DFT results

compound & system & functional & length of the newly formed Si–H bond in the product [Å] \\
\hline
α-cristobalite SiO$_2$ cut along the (101) plane and hydroxylated to 4.9 Q³ Si–OH groups per nm² & etch step H(g) → H (on the site's own Si), with the surface's Si-C parted (the first reaction of H• near the Si-O back bond of (*CH2)2(*O)SiF; CH2 in place of two of the site's O neighbours), simulation box with 1.63 nm² in-plane area & r²SCAN+rVV10 & 1.47 \\